Calculated properties

Within binary-encounter-Bethe (BEB) theory on G0W0 levels//ωB97X-D3(BJ), gaseous AuCl(N2) (name: chloro(dinitrogen)gold) (remark: not checked against measurements) is found to have a σ_max (total electron-impact ionization) of 12.8 Å² and an electron energy at which the ionization cross section peaks of 78 eV.

The Ni_Si defect in zinc-blende Si₀.₅Ge₀.₅ (space group F4̄3m, cubic) (an ordered alloy, charge -2, spin 1, about C3v symmetry, nucleus: Ge with 1 Ni at 2.33 Å and 3 Si at 2.37 Å, 2.33 Å from the atom with the most spin) was studied in hybrid DFT (HSE06) (remark: rough, as it's sensitive to the k-mesh; the isotropic part lacks core polarization), where its a_iso(⁷³Ge) equals 6.36 MHz and its uniaxial part (A∥ − A_iso)/2 of the Ge-73 hyperfine tensor equals 0.01 MHz.